Computed values

With r²SCAN, we obtain for rhombohedral Ca2CuGe2As (space group R3m, #160) an energy release (−ΔE) on reactive uptake of N2 of 1.55 eV per molecule and a N2 uptake by weight in the first reaction step of 7.7 %.

Calculations on half-Heusler MgCuSb (species: N2, one step: N2) with PBEsol yield an energy release (−ΔE) on reactive uptake of N2 of 1.59 eV per molecule and a N2 uptake by weight in the first reaction step of 2.2 %.

With r²SCAN, we obtain for tetragonal Mn2NiAs2 (space group P-4m2, #115) an energy release (−ΔE) on reactive uptake of N2 of 1.01 eV per molecule and a N2 uptake by weight in the first reaction step of 8.8 %.

Calculations on Mn4Ni3As4 (space group P-43m) with r²SCAN yield an energy release (−ΔE) on reactive uptake of N2 of 0.99 eV per molecule and a N2 uptake by weight in the first reaction step of 8.1 %.